Crystal	Space group	Method	Electron density of states mass [m_e]	Effective density of conduction states at 300 K [per cm³]	Distance to the next conduction band [eV]	Hole mass [m_e]	Hole density of states mass [m_e]	Effective density of valence states at 300 K [per cm³]
CsAuI2Br	No. 139	r²SCAN+rVV10	1.4	4e+19	2.01	0.19	0.84	1.9e+19